Relaxed structures from a DFT study of Al on Si's site at the 90° Shockley partial in Si (Fd-3m)

They can include metastable forms and reference structures, such as a clean host or a free molecule. Learned potentials proposed many of the starting structures, and made any amorphous part.

The defect in the dipole's cell (AlSi575, charge -1), relaxed in r2SCAN:
576
Lattice="18.8433 -18.9121 -0.0004 21.0148 18.9121 -0.0003 0 0 15.3992" pbc="T T T"
Si 23.083 -12.99 0.045
Si 18.67 -12.2 0.041
Si 25.255 -12.157 0.036
Si 11.929 -9.848 0.035
Si 14.168 -9.047 0.001
Si 9.704 -5.784 0.049
Si 30.716 5.794 0.049
Si 28.493 9.862 0.034
Si 15.169 12.165 0.034
Si 21.752 12.213 0.041
Si 17.34 13.003 0.044
Si 21.005 -16.15 0.105
Si 16.551 -15.348 0.095
Si 16.455 -12.988 0.051
Si 7.473 -6.652 0.053
Si 9.694 -3.369 0.069
Si 31.792 -2.908 0.113
Si 5.064 -2.745 0.112
Si 35.355 2.758 0.111
Si 8.647 2.898 0.129
Si 30.723 3.376 0.069
Si 4.338 3.57 0.104
Si 32.946 6.664 0.054
Si 23.966 13.002 0.05
Si 17.239 15.356 0.102
Si 23.867 15.362 0.096
Si 19.415 16.164 0.104
Si 37.939 -0.391 0.196
Si 2.478 0.405 0.198
Si 4.736 -0.39 0.264
Si 35.679 0.4 0.263
Si 31.365 -0.629 0.491
Si 9.089 0.62 0.534
Si 29.139 -0.609 1.368
Si 11.359 0.629 1.423
Si 15.744 -0.395 1.688
Si 22.404 -0.381 1.739
Si 18.006 0.394 1.75
Si 24.662 0.394 1.701
Si 26.376 -5.912 1.84
Si 26.443 -3.572 1.804
Si 13.149 -3.471 1.823
Si 19.902 -3.539 1.822
Si 28.66 -2.879 1.764
Si 15.45 -2.74 1.817
Si 22.136 -2.733 1.813
Si 18.29 2.743 1.812
Si 24.989 2.741 1.825
Si 11.777 2.91 1.783
Si 20.527 3.548 1.825
Si 27.293 3.491 1.844
Si 13.992 3.594 1.8
Si 14.055 5.932 1.841
Si 15.294 -9.837 1.93
Si 21.949 -9.842 1.917
Si 28.521 -9.797 1.863
Si 17.526 -9.053 1.917
Si 24.145 -9.033 1.905
Si 30.738 -6.789 1.859
Si 17.56 -6.69 1.874
Si 24.17 -6.689 1.864
Si 13.085 -5.851 1.879
Si 19.793 -5.899 1.864
Si 20.634 5.908 1.865
Si 27.335 5.868 1.872
Si 16.261 6.702 1.863
Si 22.868 6.7 1.876
Si 9.687 6.799 1.858
Si 16.282 9.046 1.905
Si 22.899 9.064 1.917
Si 11.905 9.808 1.864
Si 18.478 9.854 1.916
Si 25.13 9.851 1.93
Si 17.692 -16.14 2.028
Si 19.889 -15.348 2.022
Si 13.089 -13.016 1.985
Si 19.785 -12.992 1.972
Si 15.316 -12.208 1.969
Si 21.983 -12.196 1.963
Si 10.814 -9.02 1.96
Si 10.827 -6.616 1.961
Si 32.917 -5.985 1.965
Si 6.316 -5.883 1.984
Si 32.858 -3.655 2.038
Si 6.242 -3.511 2.023
Si 34.983 -2.754 2.036
Si 8.464 -2.646 2.031
Si 31.948 2.657 2.033
Si 5.437 2.77 2.039
Si 34.17 3.52 2.02
Si 7.566 3.662 2.041
Si 7.508 5.993 1.967
Si 29.596 6.634 1.961
Si 29.61 9.038 1.959
Si 18.439 12.209 1.963
Si 25.104 12.222 1.969
Si 20.637 13.005 1.972
Si 20.53 15.361 2.021
Si 22.727 16.155 2.028
Si 1.406 -0.397 2.115
Si 39.013 0.411 2.113
Si 34.604 -0.407 2.213
Si 5.803 0.424 2.213
Si 8.084 -0.309 2.393
Si 32.314 0.311 2.384
Si 12.374 -0.303 3.418
Al 28.071 0.328 3.394
Si 25.722 -0.419 3.597
Si 14.668 0.405 3.588
Si 29.642 -3.737 3.727
Si 16.555 -3.536 3.747
Si 23.196 -3.543 3.741
Si 18.816 -2.749 3.745
Si 25.405 -2.744 3.717
Si 12.024 -2.644 3.74
Si 19.084 -0.398 3.681
Si 21.34 0.407 3.681
Si 15 2.748 3.716
Si 21.616 2.758 3.745
Si 17.223 3.538 3.741
Si 23.879 3.545 3.749
Si 10.774 3.758 3.734
Si 18.637 -9.843 3.847
Si 25.227 -9.822 3.835
Si 20.85 -9.051 3.836
Si 27.423 -9.045 3.789
Si 14.202 -6.66 3.809
Si 20.881 -6.695 3.794
Si 27.426 -6.725 3.77
Si 29.644 -6.042 3.769
Si 16.456 -5.897 3.794
Si 23.093 -5.894 3.783
Si 28.437 2.719 3.768
Si 17.327 5.895 3.783
Si 23.976 5.909 3.795
Si 10.78 6.063 3.771
Si 13 6.738 3.77
Si 19.542 6.699 3.794
Si 26.23 6.679 3.809
Si 13.003 9.058 3.79
Si 19.572 9.058 3.836
Si 15.2 9.833 3.835
Si 21.787 9.852 3.847
Si 16.55 -15.348 3.945
Si 16.454 -12.988 3.9
Si 23.083 -12.99 3.895
Si 18.668 -12.202 3.891
Si 25.255 -12.156 3.886
Si 11.938 -9.833 3.884
Si 14.174 -9.038 3.851
Si 7.474 -6.653 3.904
Si 9.705 -5.784 3.899
Si 9.694 -3.368 3.919
Si 30.739 3.428 3.92
Si 30.737 5.825 3.899
Si 32.959 6.686 3.904
Si 26.255 9.059 3.851
Si 28.494 9.861 3.884
Si 15.168 12.167 3.885
Si 21.752 12.213 3.89
Si 17.339 13.004 3.893
Si 23.967 13.002 3.9
Si 23.867 15.361 3.945
Si 21.005 -16.15 3.955
Si 31.772 -2.885 3.972
Si 5.064 -2.746 3.961
Si 37.941 -0.39 4.045
Si 2.478 0.405 4.047
Si 35.354 2.76 3.958
Si 8.647 2.898 3.978
Si 4.338 3.57 3.953
Si 17.237 15.358 3.951
Si 19.414 16.164 3.954
Si 4.736 -0.39 4.113
Si 35.685 0.404 4.108
Si 31.312 -0.615 4.387
Si 9.089 0.62 4.384
Si 29.065 -0.656 5.323
Si 11.359 0.629 5.272
Si 15.744 -0.395 5.538
Si 24.663 0.396 5.533
Si 26.436 -3.584 5.645
Si 22.407 -0.381 5.611
Si 18.006 0.394 5.599
Si 11.777 2.91 5.632
Si 13.992 3.594 5.649
Si 28.521 -9.797 5.712
Si 30.736 -6.786 5.706
Si 17.561 -6.689 5.725
Si 24.166 -6.694 5.713
Si 13.086 -5.85 5.729
Si 19.793 -5.899 5.715
Si 26.37 -5.921 5.691
Si 13.149 -3.471 5.673
Si 19.902 -3.539 5.675
Si 28.659 -2.916 5.652
Si 15.45 -2.74 5.666
Si 22.137 -2.734 5.662
Si 18.29 2.743 5.662
Si 24.986 2.745 5.665
Si 20.527 3.549 5.673
Si 27.284 3.512 5.673
Si 14.055 5.932 5.69
Si 20.635 5.908 5.714
Si 27.333 5.881 5.743
Si 16.261 6.702 5.712
Si 22.868 6.7 5.724
Si 9.687 6.799 5.708
Si 11.905 9.81 5.711
Si 13.093 -13.011 5.834
Si 19.785 -12.992 5.822
Si 15.319 -12.206 5.82
Si 21.982 -12.198 5.813
Si 15.296 -9.835 5.78
Si 21.947 -9.844 5.767
Si 17.527 -9.052 5.768
Si 10.815 -9.019 5.811
Si 24.142 -9.037 5.756
Si 10.828 -6.615 5.812
Si 32.915 -5.979 5.814
Si 6.317 -5.883 5.834
Si 7.508 5.993 5.817
Si 29.597 6.638 5.812
Si 16.283 9.045 5.754
Si 29.61 9.041 5.812
Si 22.899 9.064 5.767
Si 18.478 9.854 5.765
Si 25.13 9.851 5.78
Si 18.439 12.209 5.811
Si 25.105 12.222 5.819
Si 20.637 13.005 5.821
Si 17.692 -16.14 5.877
Si 19.889 -15.348 5.872
Si 32.851 -3.647 5.884
Si 6.243 -3.511 5.873
Si 34.98 -2.752 5.885
Si 8.464 -2.646 5.88
Si 31.959 2.67 5.873
Si 5.437 2.77 5.888
Si 34.179 3.527 5.873
Si 7.566 3.662 5.89
Si 20.531 15.361 5.87
Si 22.728 16.155 5.878
Si 1.407 -0.397 5.965
Si 39.013 0.411 5.963
Si 34.619 -0.402 6.059
Si 5.804 0.424 6.062
Si 8.084 -0.309 6.242
Si 32.339 0.327 6.225
Si 12.373 -0.303 7.267
Si 28.056 0.306 7.272
Si 25.755 -0.391 7.433
Si 14.668 0.405 7.438
Si 19.077 -0.398 7.535
Si 21.329 0.409 7.536
Si 27.422 -9.051 7.64
Si 20.887 -6.688 7.644
Si 27.424 -6.733 7.62
Si 29.648 -6.072 7.632
Si 16.453 -5.901 7.644
Si 23.101 -5.883 7.633
Si 29.649 -3.774 7.593
Si 16.552 -3.538 7.598
Si 23.207 -3.526 7.59
Si 18.813 -2.75 7.595
Si 25.43 -2.737 7.563
Si 12.024 -2.645 7.59
Si 15 2.747 7.566
Si 28.397 2.655 7.584
Si 21.613 2.76 7.595
Si 17.223 3.537 7.59
Si 23.879 3.546 7.593
Si 10.773 3.758 7.583
Si 17.327 5.894 7.632
Si 23.973 5.911 7.645
Si 10.78 6.063 7.621
Si 13 6.738 7.619
Si 19.542 6.699 7.643
Si 13.003 9.058 7.638
Si 23.082 -12.991 7.745
Si 18.671 -12.2 7.742
Si 25.255 -12.158 7.736
Si 11.93 -9.846 7.734
Si 18.64 -9.84 7.698
Si 25.225 -9.825 7.685
Si 14.169 -9.046 7.701
Si 20.854 -9.046 7.687
Si 14.198 -6.665 7.659
Si 9.705 -5.783 7.749
Si 30.717 5.799 7.747
Si 26.224 6.693 7.666
Si 19.572 9.058 7.685
Si 26.252 9.069 7.706
Si 15.199 9.834 7.683
Si 21.787 9.852 7.697
Si 28.494 9.864 7.736
Si 15.168 12.168 7.732
Si 21.753 12.213 7.74
Si 17.34 13.004 7.742
Si 23.967 13.002 7.749
Si 21.005 -16.15 7.805
Si 16.554 -15.347 7.796
Si 16.456 -12.987 7.751
Si 7.474 -6.65 7.755
Si 9.694 -3.368 7.769
Si 31.767 -2.887 7.82
Si 5.065 -2.745 7.811
Si 35.359 2.761 7.809
Si 8.647 2.898 7.828
Si 30.727 3.381 7.765
Si 4.338 3.569 7.803
Si 32.948 6.667 7.753
Si 17.238 15.357 7.798
Si 23.868 15.362 7.794
Si 19.415 16.164 7.803
Si 37.945 -0.39 7.896
Si 2.48 0.405 7.896
Si 4.737 -0.39 7.963
Si 35.689 0.404 7.96
Si 31.325 -0.605 8.213
Si 9.088 0.62 8.233
Si 29.06 -0.613 9.128
Si 11.358 0.628 9.121
Si 15.741 -0.396 9.389
Si 22.415 -0.383 9.45
Si 24.68 0.403 9.385
Si 26.373 -5.922 9.541
Si 26.435 -3.583 9.499
Si 13.147 -3.472 9.523
Si 19.903 -3.539 9.524
Si 28.652 -2.9 9.484
Si 15.448 -2.741 9.517
Si 22.14 -2.734 9.512
Si 18.002 0.395 9.452
Si 18.288 2.744 9.512
Si 24.976 2.75 9.516
Si 11.776 2.909 9.482
Si 20.525 3.55 9.524
Si 27.279 3.482 9.52
Si 13.992 3.593 9.498
Si 14.055 5.931 9.538
Si 15.294 -9.837 9.63
Si 21.948 -9.842 9.617
Si 28.522 -9.8 9.563
Si 17.526 -9.053 9.617
Si 24.144 -9.035 9.606
Si 30.742 -6.801 9.564
Si 17.561 -6.69 9.574
Si 24.167 -6.691 9.563
Si 13.084 -5.853 9.579
Si 19.794 -5.898 9.565
Si 20.632 5.91 9.565
Si 27.337 5.864 9.579
Si 16.261 6.7 9.561
Si 22.866 6.701 9.575
Si 9.687 6.797 9.559
Si 16.283 9.044 9.602
Si 22.898 9.065 9.618
Si 11.908 9.798 9.566
Si 18.478 9.854 9.614
Si 25.127 9.857 9.633
Si 17.695 -16.14 9.728
Si 19.891 -15.347 9.722
Si 13.09 -13.016 9.683
Si 19.787 -12.991 9.673
Si 15.317 -12.208 9.669
Si 21.984 -12.196 9.663
Si 10.813 -9.023 9.661
Si 10.826 -6.618 9.662
Si 32.917 -5.982 9.662
Si 6.316 -5.882 9.685
Si 32.854 -3.649 9.731
Si 6.242 -3.51 9.723
Si 34.984 -2.758 9.734
Si 8.464 -2.646 9.73
Si 31.956 2.656 9.726
Si 5.437 2.77 9.739
Si 34.178 3.522 9.721
Si 7.566 3.661 9.741
Si 7.508 5.992 9.667
Si 29.596 6.63 9.661
Si 29.609 9.036 9.661
Si 18.441 12.208 9.659
Si 25.103 12.226 9.671
Si 20.638 13.004 9.67
Si 20.532 15.361 9.719
Si 22.729 16.155 9.727
Si 1.411 -0.397 9.815
Si 39.019 0.412 9.813
Si 34.618 -0.41 9.906
Si 5.803 0.423 9.912
Si 8.084 -0.309 10.093
Si 32.334 0.315 10.076
Si 12.37 -0.304 11.117
Si 28.048 0.311 11.112
Si 25.752 -0.393 11.29
Si 14.663 0.405 11.287
Si 29.65 -3.749 11.435
Si 16.553 -3.538 11.447
Si 23.206 -3.526 11.442
Si 18.815 -2.75 11.445
Si 25.43 -2.738 11.418
Si 12.023 -2.646 11.439
Si 19.083 -0.398 11.381
Si 21.341 0.408 11.382
Si 14.999 2.748 11.416
Si 28.396 2.655 11.442
Si 21.612 2.76 11.445
Si 17.222 3.538 11.44
Si 23.875 3.547 11.449
Si 10.773 3.756 11.433
Si 18.639 -9.84 11.547
Si 25.227 -9.823 11.535
Si 20.854 -9.046 11.536
Si 27.424 -9.049 11.49
Si 14.198 -6.666 11.508
Si 20.887 -6.687 11.494
Si 27.427 -6.729 11.47
Si 29.647 -6.055 11.471
Si 16.453 -5.901 11.494
Si 23.102 -5.883 11.484
Si 17.326 5.895 11.482
Si 23.972 5.911 11.495
Si 10.781 6.061 11.471
Si 13.002 6.731 11.47
Si 19.54 6.7 11.494
Si 26.227 6.679 11.509
Si 13.007 9.049 11.49
Si 19.571 9.059 11.535
Si 15.202 9.829 11.532
Si 21.785 9.853 11.547
Si 16.553 -15.348 11.645
Si 16.455 -12.988 11.6
Si 23.083 -12.99 11.595
Si 18.67 -12.2 11.591
Si 25.256 -12.157 11.586
Si 11.929 -9.848 11.584
Si 14.168 -9.047 11.551
Si 7.473 -6.653 11.604
Si 9.704 -5.785 11.598
Si 9.693 -3.37 11.619
Si 30.728 3.377 11.617
Si 30.716 5.795 11.598
Si 32.947 6.664 11.603
Si 26.253 9.061 11.551
Si 28.493 9.86 11.584
Si 15.172 12.162 11.578
Si 21.752 12.213 11.59
Si 17.343 13.001 11.591
Si 23.965 13.005 11.6
Si 17.243 15.354 11.647
Si 23.867 15.364 11.645
Si 21.006 -16.15 11.655
Si 31.778 -2.89 11.672
Si 5.064 -2.745 11.661
Si 37.947 -0.391 11.742
Si 2.479 0.405 11.748
Si 35.357 2.758 11.658
Si 8.646 2.897 11.678
Si 4.339 3.57 11.653
Si 19.418 16.163 11.651
Si 4.737 -0.389 11.814
Si 35.691 0.402 11.805
Si 31.332 -0.61 12.068
Si 9.088 0.62 12.084
Si 29.06 -0.614 12.958
Si 11.358 0.628 12.972
Si 15.74 -0.396 13.235
Si 24.684 0.404 13.247
Si 28.656 -2.898 13.336
Si 22.417 -0.383 13.302
Si 18 0.395 13.296
Si 11.776 2.909 13.332
Si 28.522 -9.799 13.412
Si 30.742 -6.797 13.404
Si 17.561 -6.69 13.424
Si 24.168 -6.69 13.414
Si 13.084 -5.853 13.429
Si 19.794 -5.898 13.415
Si 26.375 -5.92 13.391
Si 26.438 -3.581 13.352
Si 13.147 -3.473 13.372
Si 19.903 -3.539 13.373
Si 15.448 -2.741 13.365
Si 22.14 -2.733 13.364
Si 18.288 2.744 13.361
Si 24.977 2.751 13.369
Si 20.526 3.55 13.375
Si 27.278 3.484 13.379
Si 13.992 3.593 13.35
Si 14.056 5.93 13.391
Si 20.633 5.909 13.414
Si 27.337 5.865 13.429
Si 16.261 6.701 13.413
Si 22.866 6.7 13.426
Si 9.687 6.798 13.408
Si 11.908 9.801 13.41
Si 13.09 -13.017 13.534
Si 19.786 -12.991 13.522
Si 15.316 -12.208 13.519
Si 21.984 -12.196 13.513
Si 15.294 -9.837 13.48
Si 21.949 -9.841 13.466
Si 17.526 -9.053 13.467
Si 10.813 -9.024 13.51
Si 24.145 -9.034 13.455
Si 10.826 -6.619 13.511
Si 32.922 -5.992 13.508
Si 6.316 -5.882 13.533
Si 7.508 5.993 13.517
Si 29.596 6.629 13.511
Si 16.283 9.045 13.454
Si 29.608 9.035 13.51
Si 22.898 9.064 13.467
Si 18.478 9.854 13.466
Si 25.128 9.854 13.478
Si 18.44 12.209 13.512
Si 25.103 12.224 13.518
Si 20.637 13.005 13.521
Si 17.692 -16.14 13.578
Si 19.89 -15.347 13.571
Si 32.865 -3.664 13.578
Si 6.242 -3.511 13.573
Si 34.989 -2.761 13.581
Si 8.463 -2.647 13.58
Si 31.957 2.656 13.58
Si 5.438 2.77 13.589
Si 34.177 3.522 13.571
Si 7.567 3.662 13.591
Si 20.531 15.361 13.57
Si 22.728 16.156 13.578
Si 1.407 -0.397 13.666
Si 34.627 -0.412 13.75
Si 39.012 0.411 13.664
Si 5.804 0.424 13.763
Si 8.084 -0.309 13.943
Si 32.352 0.316 13.919
Si 12.373 -0.304 14.967
Si 28.064 0.305 14.951
Si 14.667 0.405 15.137
Si 19.075 -0.398 15.225
Si 25.761 -0.391 15.151
Si 21.326 0.409 15.225
Si 27.424 -9.048 15.339
Si 20.888 -6.687 15.344
Si 27.428 -6.728 15.321
Si 29.651 -6.061 15.315
Si 16.452 -5.901 15.343
Si 23.102 -5.882 15.334
Si 29.66 -3.76 15.282
Si 16.551 -3.538 15.296
Si 23.207 -3.526 15.292
Si 18.812 -2.75 15.293
Si 25.431 -2.735 15.27
Si 12.024 -2.645 15.289
Si 28.394 2.65 15.296
Si 15 2.747 15.266
Si 21.615 2.759 15.295
Si 17.223 3.538 15.291
Si 23.881 3.543 15.307
Si 10.774 3.758 15.283
Si 17.327 5.894 15.333
Si 23.974 5.909 15.345
Si 10.78 6.062 15.321
Si 13 6.737 15.32
Si 19.542 6.699 15.344
Si 13.003 9.057 15.34
Si 18.64 -9.84 15.397
Si 25.227 -9.823 15.385
Si 20.854 -9.046 15.386
Si 14.198 -6.666 15.358
Si 26.225 6.687 15.357
Si 19.572 9.058 15.386
Si 26.253 9.065 15.397
Si 15.2 9.832 15.384
Si 21.786 9.852 15.397
